First-principles data

InHf3N4 (Pm-3m) by DFT (PBE) → D_calc 12.07 g/cc, average nearest-neighbor distance ⟨d_NN⟩ 2.299 Å, lattice parameter a 4.597 Å, mean bond length between the In site and its 6 nearest neighbours 2.299 Å
TaS2, 2D sheet, biaxial strain ε_∥ = +2.4% by WC+SOC → electronic DOS in a window of about ±0.2 eV centered on the Fermi energy 0.734 states/eV per atom
MoFe2Ba3O9 (P63/mmc) by r2SCAN meta-GGA → highest spin magnetic moment among all atomic sites 4.030 μB
Sn2NiCu4Ag (Amm2), -0.5% (100) biaxial strain by DFT (PBEsol) → V/N 14.3 Å³/atom
CrNbSe2 (P-6m2), -1% (10-10) biaxial strain by MACE-MPA-0 (machine-learned potential) (remark: not the ground state) → V/N 22.1 Å³/atom
Ga5Al3S8 (P3m1) by PET-OMat-S+D3(BJ) (machine-learned potential) → V/N 21.3 Å³/atom
PdHgSi2 (Cmcm) by rev-vdW-DF2 → electronic DOS in a window of about ±0.2 eV centered on the Fermi energy 0.462 states/eV per atom
ZnTe, 2D sheet by DFT (PBE) → IP 5.19 eV